DFT results

Ca4PbO5 (I4/m, No. 87) by HSE -> density 5.077 g/cm³, lattice constant a 7.732 Å, mean distance from the Ca site to its 6 nearest neighbours 2.427 Å
SrCu2O2 (I41/amd, No. 141), -0.8% axial strain in the [110] direction by HSE -> calculated smallest direct gap 3.140 eV [experimental value: SrCu2O2 (I41/amd): band gap = 3.2 eV (p-type)]